Calculated properties

1. Mg<sub>2</sub>Y<sub>3</sub>Sc (P4/mmm, #123), neutral missing Y atom (VY) (next to 8 Mg and 6 Y), 54-atom cell, from the pure elements: HSE (remark: doubtful: it includes the strain energy of another functional's geometry) E<sub>f</sub> 1.95 eV
2. In<sub>3</sub>GaP<sub>2</sub>Sb<sub>2</sub> (R3m, #160), neutral In antisite on the Ga site (InGa), 32-atom cell, from the pure elements: r²SCAN E<sub>f</sub> 0.24 eV
3. MgSc<sub>6</sub>Ir<sub>5</sub> (Immm, #71), (001)-oriented surface, 6.9 Å film: HSE computed band gap 0.00 eV
4. CaBiO<sub>3</sub> (R3, #146): r²SCAN formation energy per atom -2.02 eV per atom
5. Sr<sub>6</sub>Te<sub>2</sub>SeI<sub>6</sub> (C2/m, #12): vdW-DF-cx (remark: doubtful: it includes the strain energy of another functional's geometry) formation energy per atom -1.98 eV per atom
6. Na<sub>4</sub>FeO<sub>3</sub> (Cc, #9): HSE computed maximum bandgap in the neighbourhood of the Fermi energy 1.744 eV, computed energy gap between occupied and unoccupied states 1.744 eV, maximum local spin moment 3.396 μB
7. Ca2MgPt4Si3 (P-4m2), neutral Si vacancy (5-fold site), 30-atom cell: r²SCAN average outward displacement of the defect's nearest neighbors 0.069 Å, maximum displacement of a host atom from its unrelaxed position 0.345 Å
8. Mg<sub>5</sub>Rh<sub>4</sub>In (P4/mmm, #123), neutral missing Mg atom (VMg) (site 1 of 3), 40-atom cell: BEEF-vdW electronic density of states near the Fermi level (within about 0.4 eV) 0.652 states/eV per atom
9. cubic BN, substitutional Hg on the B site (HgB), 1 in 27: r2SCAN0 computed maximum bandgap in the neighbourhood of the Fermi energy 4.165 eV, computed energy gap between occupied and unoccupied states 0.000 eV, total magnetic moment per cell 1 μB, maximum local spin moment 0.149 μB; vs lab value: undoped BN (zincblende, F-43m): band gap = 6.4 eV (300 K, indirect)
10. HgZn2Te3 (I-4m2), (100) surface, 6.6 Å film: HSE12 conduction band minimum below the vacuum level 3.42 eV
11. Ta<sub>5</sub>Si<sub>3</sub> (Fmmm, #69): r²SCAN length of lattice vector a 9.231 Å, lattice constant b 9.233 Å, c-axis lattice parameter 11.86 Å
12. Y<sub>3</sub>Sc<sub>2</sub>AlIn<sub>2</sub>N<sub>8</sub> (P2/m, #10): GGA-PBEsol (remark: doubtful: the cell and its end members may not have kept one structure) mixing enthalpy with respect to P2/m Y<sub>3</sub>Sc<sub>3</sub>In<sub>2</sub>N<sub>8</sub> and P2/m Y<sub>3</sub>Al<sub>3</sub>In<sub>2</sub>N<sub>8</sub> 10.10 meV per atom
13. Ga2SSeTe (Cm, no. 8), (010) surface plane, t_film = 3.9 Å: GGA-PBEsol valence band maximum below the vacuum level 5.53 eV
14. FeSO<sub>4</sub> (Pmn2<sub>1</sub>, #31), (100)-oriented surface, 11.9 Å film: GGA-PBEsol (remark: not the ground state) valence band maximum below the vacuum level 5.07 eV
15. beta-AgGaO<sub>2</sub>, (100)-oriented surface, 13.6 Å film: optB86b-vdW valence band maximum below the vacuum level 5.72 eV
16. Y<sub>3</sub>NbRu<sub>4</sub> (P4/mmm, #123), (110)-oriented surface, 6.9 Å film: r²SCAN electronic density of states near the Fermi level (within about 0.2 eV) 0.967 states/eV per atom
17. NbRu2Al (Fm-3m), Ir substituting for Ru, 1 in 16: r²SCAN electronic density of states near the Fermi level (within about 0.4 eV) 0.316 states/eV per atom
18. CaAuAl<sub>2</sub> (Cmcm, #63), substitutional Zn on the Al site (ZnAl), 1 in 16: PET-OMAD-S (machine-learned potential) substitutional energy 0.23 eV
19. BaAu<sub>3</sub>In<sub>3</sub> (Pmmn, #59): GGA-PBEsol average volume per atom 23.5 Å³ per atom
20. Cu<sub>10</sub>Sn<sub>5</sub>Te<sub>13</sub>I<sub>2</sub> (P1, #1), far pair: HSE (remark: doubtful: the average over energy may be far from the value at the Fermi level itself, and can even change the other way) electronic density of states near the Fermi level (within about 0.4 eV) 0.213 states/eV per atom
21. K<sub>2</sub>TiWN<sub>4</sub> (I-4, #82), neutral missing K atom (VK) (site 1 of 2), 40-atom cell: GGA-PBEsol (remark: doubtful: the moment doesn't fit the electron count, so bands are partly filled on this k-mesh) total magnetic moment per cell 0.544 μB, maximum local spin moment 0.030 μB
22. Pb2HgO2Cl2 (C2/m), (010) surface, 5.8 Å film: sX-LDA valence band maximum below the vacuum level 6.54 eV
23. TaSe2 (P-6m2), W substituting for Ta (site 2 of 3), 1 in 16: rev-vdW-DF2 (remark: doubtful: the cells may differ in a second way, such as a distortion that only some of them made, so their differences needn't come from the stated change) electronic density of states near the Fermi level (within about 0.4 eV) 0.643 states/eV per atom
24. B3 MgSe, substitutional Re on the Mg site (ReMg), 1 in 27: LC-ωPBE (remark: doubtful) computed maximum bandgap in the neighbourhood of the Fermi energy 5.491 eV, computed energy gap between occupied and unoccupied states 5.491 eV; vs lab value: undoped MgSe (zincblende, F-43m): band gap = 4.0 eV
25. Cu<sub>2</sub>ReCo<sub>3</sub>Si<sub>3</sub> (Amm2, #38): MACE-MPA-0 (machine-learned potential) (remark: doubtful: it relaxed to a cell whose proportions differ from the given one's by over 8%) average volume per atom 11.6 Å³ per atom
26. SnGeTe3 (Ima2), (010) surface, 6.3 Å film: HSE12 WF 5.13 eV
27. MgZnS<sub>2</sub> (Pnma, #62): SevenNet-0 (machine-learned potential) average volume per atom 20.4 Å³ per atom
28. Ga<sub>5</sub>AlNP<sub>5</sub> (Pm, #6), neutral N antisite on the P site (NP) (site 2 of 5), 24-atom cell: GW (G0W0@r2SCAN) computed maximum bandgap in the neighbourhood of the Fermi energy 1.060 eV, computed energy gap between occupied and unoccupied states 1.060 eV
29. Hf2SSe3, sheet: r²SCAN valence band maximum below the vacuum level 6.01 eV
30. Nb<sub>2</sub>ZnAl<sub>3</sub> (P6<sub>3</sub>/mmc, #194): MS1 electronic density of states near the Fermi level (within about 0.4 eV) 0.366 states/eV per atom
31. Ta<sub>4</sub>GaGeC<sub>2</sub> (P-6m2, #187): r²SCAN electronic density of states near the Fermi level (within about 0.4 eV) 0.369 states/eV per atom
32. φ-AgIn<sub>2</sub>, substitutional Ru on the In site (RuIn), 6.25% Ru: r2SCAN+D3(BJ) electronic density of states near the Fermi level (within about 0.4 eV) 0.404 states/eV per atom